According to rev-vdW-DF2, Sn6C5Ge [P3m1] has a ρ of 6.487 g/cm³, a mean nearest-neighbour (NN) spacing of 2.240 Å, a unit-cell edge length a of 3.648 Å, a length of lattice vector c of 18.77 Å and an average Sn-site bond length (first coordination sphere) of 2.218 Å. According to DFT-PBE, MgZn2O3 [Imm2, #44] has an electron band mass of 0.23 m_e. According to DFT-PBEsol, GeSi2O6 [C222, #21] (uniaxial [001] strain of +1.5%) has a mean atomic volume of 14.6 Å³/atom. According to revTPSS, Pb2WO5 [Pnma, #62] has an electron band mass of 0.75 m_e. According to DFT-HSE06, a sheet of In3GaTe2Se2 (+2% uniaxial strain in its plane, at right angles to a shortest lattice vector) has an electron affinity (EA) of 4.04 eV. At the DFT-PBE level, InN [F-43m] (-1.6% biaxial strain in the (001) plane) shows a strain-induced change in total energy of 3.468 meV/atom and a mean in-plane stress (negative in compression) of -2.167 GPa. According to MACE-MPA-0 (machine-learned potential), LiInAsCl [R3m] (remark: without LO-TO splitting) has a maximum zone-center phonon frequency (no LO-TO splitting) of 315 cm^-1. At the PBE+U level, hexagonal rubidium nickel trifluoride shows a net spin moment of 0.00 Bohr magnetons per atom. Measurements on it find a saturation moment per atom of 0.152 μB (6H). At the DFT-PBE level, Ga2AlN3 [Cc, #9] shows a total-energy difference E − E(ordered Imm2) of -0.296 meV/atom. At the DFT-r2SCAN level, Ca2NdIn [Fm-3m, #225] shows a density of electronic states g(E) within roughly 0.2 eV on either side of the Fermi level of 3.579 states/eV per atom, an average v_F of 0.500 10⁵ m/s, a spin polarisation of the electronic states near the Fermi level of 98.19 % and a maximum local spin moment of 3.455 μB. At the DFT-PBEsol level, Pb3Ge2Te5 [R-3m] shows a unit-cell edge length a of 4.383 Å, a length of lattice vector c of 54.44 Å, a ρ of 7.728 g/cm³, a mean nearest-neighbour (NN) spacing of 3.072 Å, a shortest Pb–X distance (X in the first shell) of 3.194 Å and a first-shell Pb bond distance (max.) of 3.210 Å. At the DFT (LDA) level, paraelectric lithium metatantalate (remark: doubtful) shows an electron band mass of 0.60 m_e.